Calculated properties

FeSeO4·H2O (C2/c) | r2SCAN+U shifted to the HSE06 gap | refractive index at 589 nm (at 56° from c): 1.74 | refractive index at 589 nm (along b): 1.78 | refractive index at 589 nm (at 29° from a): 1.85
Bi5FeTi3O15 (bismuth iron titanium oxide) (#8) | r2SCAN+U shifted to the HSE06 gap | refractive index at 589 nm (nearly perpendicular to the bc plane): 2.39 | refractive index at 589 nm (at 6° from c): 2.43 | refractive index at 589 nm (along b): 2.46
C2H6N2O (#19) | r2SCAN+rVV10 shifted to the HSE06 gap | refractive index at 589 nm (along a): 1.51 | refractive index at 589 nm (along b): 1.61 | refractive index at 589 nm (along c): 1.62
Cs2LiBaBr5 (Cmc21) | r2SCAN+rVV10 shifted to the HSE06 gap | refractive index at 589 nm (along a): 1.73 | refractive index at 589 nm (along b): 1.72 | refractive index at 589 nm (along c): 1.71
IrPSe (#61) | r2SCAN shifted to the HSE06 gap | refractive index at 589 nm (along a): 4.02 | refractive index at 589 nm (along b): 3.98 | refractive index at 589 nm (along c): 4.02
Cs2PbI4 (cesium lead iodide) (#12) | r2SCAN+rVV10 shifted to the HSE06 gap | refractive index at 589 nm (at 6° from a): 2.14 | refractive index at 589 nm (nearly perpendicular to the ab plane): 2.18 | refractive index at 589 nm (along b): 2.22
ScTi2VO6 (scandium titanium vanadium oxide) (#1) | r2SCAN+U shifted to the HSE06 gap | refractive index at 589 nm (at 34° from a): 3.06 | refractive index at 589 nm (at 40° from b): 3.28 | refractive index at 589 nm (at 26° from c): 3.32
GdAg2CrO4 (P-3m1) | r2SCAN+U shifted to the HSE06 gap | refractive index at 589 nm (across c): 2.41 | refractive index at 589 nm (along c): 2.25